vdW-DF2 predicts that tetragonal CoFe7 (No. 139) has a net magnetization of 2.30 Bohr magnetons per atom.
PET-OMat-S+D3(BJ) (machine-learned potential) predicts that orthorhombic ordered CsCaAs0.25P0.25Sb0.5 (No. 39) has a G_VRH of 9.63 GPa, a Young's modulus (Voigt–Reuss–Hill average) of 24.78 GPa, a largest normal-mode wavenumber at the simulation cell's Brillouin-zone center of 247.2 cm⁻¹, an E − E(I4mm ordering) of -4.304 meV/atom, a Voigt-Reuss-Hill Poisson ratio ν_VRH of 0.287 and a longitudinal sound velocity v_l (polycrystalline) of 2.933 km s⁻¹.
GFN1-xTB (tight binding) gives trigonal Bi2Se (No. 164) an atomic volume of 28.8 Å³/atom.
MACE-MPA-0 (machine-learned potential) predicts that Rh4PdNi (Amm2) has an atomic volume of 13.9 Å³/atom.
GFN1-xTB (tight binding) predicts that monoclinic S3Zr (No. 11) (uniaxially strained by -0.75% along [001]) (remark: doubtful: it relaxed to a cell whose proportions differ from the given one's by over 8%) has an electron effective mass of 0.91 m0.
EAM (force field) gives monoclinic Fe2Ni3Pd5 (No. 12) an atomic volume of 13.2 Å³/atom.
rev-vdW-DF2 predicts that triclinic ordered SiS1.5Se0.5 (No. 1) (P1-type ordering) has a ΔE_f of -0.64 eV/atom.
revTPSS gives tetragonal Ba2CoNPt (No. 123) (lattice parameters set to Ca2CoPtN values) (remark: doubtful) a max. atomic spin moment m_s of 0.004 μ_B.